Simulation summary

CuZn(110)/rock salt-structured TaN(110) / r2SCAN+rVV10 / interface spacing 2.01 angstrom
orthorhombic Sr2Si(100) on top of rhombohedral SrCN2(11-20) / r2SCAN+rVV10 with HSE06 band edges / ΔEv (film relative to the substrate) 3.19 eV / ΔEc (film relative to the substrate) -0.426 eV
antifluorite Mg2Si(110) on top of c-BN(110) / r2SCAN+rVV10 with HSE06 band edges / ΔEv (film relative to the substrate) 2.64 eV / ΔEc (film relative to the substrate) -2.62 eV
cubic SrTiO3(110) on cubic CdTe(110) / r2SCAN+rVV10 / work of interfacial separation 0.323 J/m^2 / shortest interatomic distance across the interface 2.27 angstrom / potential step due to the interface dipole -0.216 eV
Fm-3m Au(110) on I-4 Zr3Te(110) / r2SCAN+rVV10 / work of interfacial separation 4.38 J/m^2 / shortest interatomic distance across the interface 2.73 angstrom / work function difference (film minus the substrate) 1.52 eV
InSe(0001) [P63/mmc] on hexagonal CdS(10-10) / r2SCAN+rVV10 / work of interfacial separation 0.332 J/m^2 / shortest interatomic distance across the interface 3.04 angstrom / potential step due to the interface dipole -0.693 eV
rhombohedral CaCN2(01-12) on top of tetragonal ZnGeP2(110) / r2SCAN+rVV10 with HSE06 band edges / ΔEv (film relative to the substrate) -1.98 eV / ΔEc (film relative to the substrate) 1.01 eV
hexagonal Nb3Te4(10-10) on L12 ScRh3(100) / r2SCAN+rVV10 / work of interfacial separation 2.47 J/m^2 / shortest interatomic distance across the interface 2.38 angstrom / work function difference (film minus the substrate) -1.24 eV
tetragonal W5Si3(110) on orthorhombic Ag2BaSnS4(001) / r2SCAN+rVV10 (remark: this method failed a lab check: work of separation) / work of interfacial separation 1.99 J/m^2
bilayer with WSeTe on top of PbFI / r2SCAN+rVV10 with HSE06 band edges (remark: this method failed a lab check: barrier for holes) / ΔEv (bottom layer relative to the top layer) -2.31 eV
bcc Nb(111) on monoclinic TiO(001) / r2SCAN+rVV10 / work of interfacial separation 2.88 J/m^2 / shortest interatomic distance across the interface 2.14 angstrom / work function difference (film minus the substrate) 1.02 eV
Fm-3m CaTe(100) on Pm-3m SrTiO3(100) / r2SCAN+rVV10 / work of interfacial separation 0.631 J/m^2 / shortest interatomic distance across the interface 2.47 angstrom / potential step due to the interface dipole 0.658 eV
Ba in contact with a-HfSiO4 / r2SCAN (remark: a learned potential made the glass; this method failed a lab check: effective work function on HfO₂) / WF_eff 3.65 eV
WSi2N4 on GaTe / HSE06 with r2SCAN's spin-orbit shift / calculated band gap of the bottom layer 2.11 eV / calculated band gap of the top layer 2.73 eV
tetragonal Cu2CdSiTe4(103) on top of zinc-blende AlSb(110), fit 2 / r2SCAN+rVV10 with HSE06 band edges / ΔEv (film relative to the substrate) 0.141 eV / ΔEc (film relative to the substrate) -0.274 eV
I4/mmm Ba2HfS4(001) on Fd-3m Si(100), fit 4 / r2SCAN+rVV10 with HSE06 band edges / ΔEv (film relative to the substrate) -1.88 eV / ΔEc (film relative to the substrate) -1.37 eV